At the PBEsol level, Sc2AlN3 (space group Immm) shows a formation energy of -1.76 eV/atom.